Calculated properties

## bare amorphous InGaZnO4, Xe atom (bonded to 2 F) of intact adsorbed XeF2, coverage 0.86 per nm²
r²SCAN+rVV10 results
remark: one small patch, and a learned potential made the glass; at best metastable, as a reacted form is lower
shortest Xe–F bond: 2.02 Å
max. Xe-F bond distance: 2.04 Å
perpendicular height above the outermost heavy atom of the adsorbate-free substrate: 0.1 Å